1. amorphous Ga₂O₃, Ga atom (neighbours O at 1.84, 1.89, 1.92 and 2.11 Å; H at 1.71 Å; nearest metal Ga at 2.90 Å; 1.71 Å from the defect) at an O vacancy holding one H (charge 0; as H on metal; the missing O was bonded to 4 Ga; nearest metals Ga at 1.6 Å, Ga at 2.0 Å, Ga at 2.2 Å, Ga at 2.2 Å and Ga at 3.3 Å): LAK on r2SCAN geometries (remark: not checked against measurements; a learned potential made the glass; it may ionize in a larger cell; the isotropic part lacks core polarization; this form is never the stable one in HSE06) Ga-69 isotropic HFCC 466 MHz, smallest-magnitude principal component of the ⁶⁹Ga HFC tensor 446 MHz, principal ⁶⁹Ga hyperfine coupling constant of intermediate magnitude 447 MHz, ⁶⁹Ga hyperfine principal value (largest in magnitude) 505 MHz
2. In(CH₃)₃ + SiCl₂ → In(SiCl₂CH₃)(CH₃)₂ (insertion, gas phase): PBE0-D3(BJ) on a saddle from the learned potential OrbMol-v2 (remark: not checked against measurements; DFT didn't confirm this saddle) electronic energy of the singlet transition state relative to the separated reactants -24.3 kJ mol⁻¹
3. bilayer of H-WSTe (Te-W-S from the bottom) on WSe2 sliding from AbA BaB to AbA CbC stacking, stacking listed bottom to top, anions in uppercase, layers strained to a common in-plane lattice constant: HSE06-D3(BJ) on r2SCAN+rVV10 geometries (remark: not checked against measurements) electrostatic potential step change (top − bottom, in vacuum) 19.0 mV, switchable 2D polarization (half the absolute change in out-of-plane dipole moment per unit area) 0.084 pC/m
4. bixbyite In2O3 (Ia-3), Li on In's site, charge -1, spin 1/2, on the In site with 6 O at a mean 2.19 Å, about C1 symmetry, nucleus: In with 6 O at 2.13 to 2.28 Å, 4.77 Å from the atom with the most spin: DD-PBE0 on HSE06 geometries (remark: this charge is never the stable one; the isotropic part lacks core polarization) ¹¹⁵In isotropic hyperfine constant -35.8 MHz, ¹¹⁵In anisotropic HF coupling A_aniso (A∥ = A_iso + 2A_aniso) 1.62 MHz
5. the reaction Rh(chd)* → Rh(cyclo[CH2CHCHCHCHCH])* + H* on Rh(211), chd: 1,3-cyclohexadiene: rev-vdW-DF2 (remark: this method missed its lab check) transition-state energy relative to the adsorbed reactant 0.32 eV
6. 4H-silicon carbide, Cr_{Si}, Si_k site, net magnetic moment 3 μB when the charge is -1 and 4 μB when it is -2: HISS mass-weighted atomic displacement between the relaxed -1 and -2 charge states 0.70 amu^½ Å, max. atomic displacement, -1/-2 0.10 Å
7. gallium arsenide, Cᵢ, charge 0, spin 1, about Cs symmetry, nucleus: As with 4 Ga at 2.42 to 2.46 Å, 4.92 Å from the atom with the most spin, mean of 2 alike: DFT-HSE06 (remark: the isotropic part lacks core polarization; in a test radical the isotropic part was over 25% off the all-electron value) ⁷⁵As principal hyperfine coupling constant of smallest magnitude 26.7 MHz, ⁷⁵As hyperfine principal component A_2 (ordered by magnitude) 27.8 MHz, largest-magnitude principal value of the ⁷⁵As hyperfine tensor 42.8 MHz
8. clean Ru(0001) surface, reaction Ru(PhEt)(Et-chd) → Ru(PhEt)* + Et-chd* (Ru(PhEt)(Et-chd) = (1-ethyl-1,4-cyclohexadiene)(ethylbenzene)ruthenium) at a full inhibitor layer of acetylacetone (enol) (bound by Hacac → C5H7O2* + ½ H2; 2.5 per nm²), 10 Pa gas pressure, 1.57 nm² cell: transition-state theory on rev-vdW-DF2//r2SCAN+rVV10 (remark: not checked against measurements; from a constrained structure, not a true saddle; the inhibitors move aside, over an unknown barrier; with estimated vibrations) log10 k_fwd (k_fwd in s⁻¹, adsorbed reactant) at 250 °C -22.9